Computed values

crystal; symmetry; theory; result; experiment
ZrSi2C3; P63mc; GGA-PBE; "density ρ 4.096 g/cm3; average distance from each atom to its closest neighbor 1.948 Å; lattice parameter along the a axis 3.233 Å; unit cell dimension c 16.43 Å; average distance from the Zr site to its 4 nearest neighbors 2.145 Å"; -
Ta2Mo2CN3; P3m1, #156; GGA-PBE; "density ρ 11.81 g/cm3; average distance from each atom to its closest neighbor 2.202 Å; lattice parameter along the a axis 2.928 Å; unit cell dimension c 11.52 Å; average distance from the Ta site to its 3 nearest neighbors 2.214 Å"; -
hafnium tungsten niobium nitride Hf2WNb2N5; Immm, #71; GGA-PBEsol; "density ρ 12.36 g/cm3; average distance from each atom to its closest neighbor 2.192 Å; lattice parameter along the a axis 3.114 Å; lattice parameter b 4.405 Å; unit cell dimension c 15.60 Å; average distance from the W site to its 6 nearest neighbors 2.177 Å"; -
NiCu2; I4/mmm; GGA-PBEsol; "density ρ 9.383 g/cm3; average distance from each atom to its closest neighbor 2.475 Å; lattice parameter along the a axis 2.497 Å; unit cell dimension c 10.54 Å; average distance from the Ni site to its 12 nearest neighbors 2.482 Å"; -
niobium zirconium titanium oxide NbZr2TiO8; P-4m2, #115; GGA-PBE; "density ρ 5.674 g/cm3; average distance from each atom to its closest neighbor 2.023 Å; lattice parameter along the a axis 3.557 Å; unit cell dimension c 10.44 Å; average distance from the Nb site to its 4 nearest neighbors 2.007 Å"; -
HfCoSi; F-43m; GGA-PBEsol; "density ρ 9.428 g/cm3; average distance from each atom to its closest neighbor 2.476 Å; lattice parameter along the a axis 5.719 Å; average distance from the Hf site to its 4 nearest neighbors 2.476 Å"; -
InVO4 (indium orthovanadate); Cmmm, #65; GGA-PBEsol; "density ρ 5.653 g/cm3; average distance from each atom to its closest neighbor 1.905 Å; lattice parameter along the a axis 6.601 Å; lattice parameter b 6.831 Å; unit cell dimension c 2.993 Å; average distance from the In site to its 6 nearest neighbors 2.136 Å"; InVO4 (phase not stated): density = 4.61 g/cm³ (crystalline phase)
Cr2PbGeO6; P4mm, #99; rev-vdW-DF2; "density ρ 6.377 g/cm3; average distance from each atom to its closest neighbor 1.912 Å; lattice parameter along the a axis 3.701 Å; unit cell dimension c 9.122 Å; average Cr-site bond length (first coordination sphere) 1.848 Å"; -